First-principles data

Formula & Space group & System & Method & Remark & Result \\
\hline
RuCuO4 & Pnc2 & neutral O vacancy (next to 2 Cu and 1 Ru), 24-atom cell & DFT (PBEsol) & - & density of states within about 0.4 eV of the Fermi level 0.631 states/eV per atom \\
CsKIn2Pb2 & P4mm & Sr substituting for K, 1 in 4 & DFT (PBEsol) & doubtful & density of states within about 0.4 eV of the Fermi level 0.227 states/eV per atom \\
AgYMg$_{4}$ & #51 & zinc-on-magnesium substitution (next to 2 Ag, 8 Mg and 2 Y), 1-in-16 replacement & hybrid DFT (HSE06) & - & density of states within about 0.4 eV of the Fermi level 0.391 states/eV per atom \\
Sc2HfZn6 & P6/mmm & neutral Hf-on-Sc antisite, 27-atom cell & r2SCAN+SOC & - & density of states within about 0.4 eV of the Fermi level 0.606 states/eV per atom \\
Pt$_{3}$Ti$_{5}$ & #115 & gold-on-platinum substitution (12-fold site), 1-in-12 replacement & DFT (r2SCAN) & - & density of states within about 0.4 eV of the Fermi level 0.796 states/eV per atom \\
PtLaGe$_{2}$ & #11 & - & mBEEF & - & density of states within about 0.4 eV of the Fermi level 0.387 states/eV per atom \\
four-layer hexagonal RuBaO$_{3}$ & - & - & BEEF-vdW & - & density of states within about 0.4 eV of the Fermi level 0.625 states/eV per atom \\
B2 RuTi & - & arsenic-on-ruthenium substitution, 1-in-16 replacement & r2SCAN+D3(BJ)-ATM+SOC & - & density of states within about 0.4 eV of the Fermi level 0.409 states/eV per atom \\
In$_{2}$Ir$_{2}$Sr & #139 & cadmium-on-indium substitution, 1-in-10 replacement & r2SCAN+SOC & - & density of states within about 0.4 eV of the Fermi level 0.500 states/eV per atom \\
1T-TaS$_{2}$ & #164 & copper-on-tantalum substitution, 1-in-9 replacement & r2SCAN+rVV10 & - & density of states within about 0.4 eV of the Fermi level 0.360 states/eV per atom \\
GaCuHf$_{4}$C$_{2}$ & #187 & - & DFT (r2SCAN) & - & density of states within about 0.4 eV of the Fermi level 0.454 states/eV per atom \\
GaCa$_{3}$O & #221 & mercury-on-gallium substitution, 1-in-7 replacement & DFT (r2SCAN) & - & density of states within about 0.4 eV of the Fermi level 0.512 states/eV per atom \\
NiCu11Sn4 & Pmm2 & - & HISS & - & density of states within about 0.4 eV of the Fermi level 0.213 states/eV per atom \\
Sn$_{3}$Rh$_{5}$ & #65 & indium-on-tin substitution (8-fold site), 1-in-12 replacement & DFT (r2SCAN) & - & density of states within about 0.4 eV of the Fermi level 0.541 states/eV per atom \\
Ni$_{7}$Pd & #225 & - & DFT (r2SCAN) & - & density of states within about 0.4 eV of the Fermi level 1.155 states/eV per atom; largest spin moment on one atom 0.801 μB \\
V$_{2}$Zr$_{5}$C$_{2}$N$_{5}$ & #1 & neutral nitrogen monovacancy (site 2 of 5), periodic cell with 28 atoms & DFT (r2SCAN) & doubtful: the cells may differ in a second way, such as a distortion that only some of them made, so their differences needn't come from the stated change & density of states within about 0.4 eV of the Fermi level 0.376 states/eV per atom \\